thermally activated rhodium ALD on (100)-oriented Rh with (η5-C5H5)Rh(η2-C2H4)2, O2 and H2 pulsed in that order, doses: 10 Pa for 2 s then 100 Pa for 10 s then 100 Pa for 10 s, with 5 s purges
functional: a mean-field microkinetic model on optB88-vdW//rev-vdW-DF2 (worse than guessing on published processes)
remark: this model missed its lab check; the precursor already loosens a ligand as it lands; the model has no sink for the precursor's carbon, so any that stays limits growth; saturation is unsure, as dense layers rebuild the surface; self-limited growth
net growth per cycle of rhodium at a deposition temperature of 200 °C: 2.3 atoms/nm²
net growth per cycle of rhodium at a deposition temperature of 300 °C: 2.1 atoms/nm²
net growth per cycle of rhodium at a deposition temperature of 400 °C: 2.0 atoms/nm²